Crystal	Space group	Theory	Result
RbNbNiS₃	P2₁/m, #11	DFT (r2SCAN)	CIE L* 61; a* (CIELAB colour) 4; CIELAB b* (+ yellow, − blue) -1; chroma (C*ab) 4
La5Si2B8	P4/mbm	DFT (r2SCAN)	main component Vzz of the EFG tensor at Si 1.12 ×10²¹ V/m²; ηQ(Si) 0.30
RhPtCuSn	F4̄3m, #216	hybrid DFT (HSE06)	calculated band-gap energy 0.0 eV
Ni₅SbTe₂	I4/mmm, #139	r2SCAN+rVV10	volume-normalized absorption cross section of a small nanosphere in water (400–700 nm) 26 μm²/μm³; volume-normalized absorption cross section of a small nanosphere in water (700–1350 nm) 4.8 μm²/μm³
Ti₃TaSn₂	Cmmm, #65	DFT (r2SCAN)	imaginary dielectric function ε2 (interband only) at 0.5 eV 49; imaginary dielectric function ε2 (interband only) at 0.75 eV 39; imaginary dielectric function ε2 (interband only) at 1 eV 35; imaginary dielectric function ε2 (interband only) at 1.25 eV 30; imaginary dielectric function ε2 (interband only) at 1.5 eV 28; imaginary dielectric function ε2 (interband only) at 2 eV 22
Ba₂ZnGe₂OS₆	P4̄2₁m, #113	DFT (r2SCAN)	mean Bader basin volume V_Bader of Ba 26.4 Å^3; mean Bader basin volume V_Bader of Zn 13.1 Å^3; mean Bader basin volume V_Bader of Ge 12.3 Å^3; mean Bader basin volume V_Bader of O 16.2 Å^3; mean Bader basin volume V_Bader of S 32.1 Å^3
In₂NpCl₆	P4₂/mnm, #136	r2SCAN+U	net magnetization 0.0 μB per atom
LiBBr₄	P4̄2c, #112	r2SCAN+rVV10	volume 27 Å³/atom
Na2Cu(OH)4	Pna21	hybrid DFT (HSE06)	maximum absolute site-projected moment within Cu spheres 0.74 μ_B
HfPtAl₂	Cmcm, #63	DFT (r2SCAN)	CIE L* 79; a* (CIELAB colour) 0.00; CIELAB b* (+ yellow, − blue) 2; chroma (C*ab) 2
Mg6Ag2Al	Immm	DFT (r2SCAN)	bare plasma frequency ωpl 4.85 eV; RMS Fermi velocity 7.66 ×10⁵ m/s; bulk resistivity × electron mean free path 17.1 ×10⁻¹⁶ Ω m²; lowest Drude plasma frequency 4.61 eV; largest principal plasma frequency 4.99 eV; electrical resistivity times electron mean free path (ρ·λ) for transport along the best axis 15.9 ×10⁻¹⁶ Ω m²
Ba₂CeO₄	I4/mmm, #139	DFT (r2SCAN)	ΔEf -3.2 eV per atom
UPtGa	P-62m	DFT (r2SCAN)	N(EF) 0.60 per eV per atom
MgCuSi₂As₄	I4̄, #82	DFT (r2SCAN)	ρλ figure of merit along the worst transport axis 24.2 ×10⁻¹⁶ Ω m²
Rb9Au3O2	P-3m1	DFT (r2SCAN)	main component Vzz of the EFG tensor at O 0.20 ×10²¹ V/m²; ηQ(O) 0.00; unsigned quadrupole coupling constant (QCC) of O 0.123 MHz; highest nuclear quadrupole resonance frequency of oxygen 0.037 MHz
CuSeF	Pmn2₁, #31	DFT (r2SCAN)	R(450 nm) 54 %; R(550 nm) 45 %; R(633 nm) 50 %; R(650 nm) 50 %